Simulation summary

1. Zn$_2$Ge$_2$As$_3$P in C2, $\mathrm{O_{P}}$: r²SCAN with HSE06 band edges 300 K emission peak width (FWHM) for capture of a CBM electron by the 0 charge state 0.31 eV
2. Ca$_3$AsCl$_3$ in Pm-3m, $\mathrm{V_{Ca}}$: r²SCAN+rVV10 with HSE06 band edges (remark: further charges may be stable) 300 K emission peak width (FWHM) for capture of a CBM electron by the -1 charge state 0.38 eV
3. Mg3(BO3)F3 in P63/m, O vacancy: r²SCAN with HSE06 band edges (remark: further charges may be stable) PL FWHM (300 K, hole capture, initial charge 0) 0.98 eV
4. BaTeS3 in Pnma, P on S's site, site 8d at 0.12 0.51 0.84: r²SCAN+rVV10 with HSE06 band edges 300 K emission peak width (FWHM) for capture of a CBM electron by the 0 charge state 0.37 eV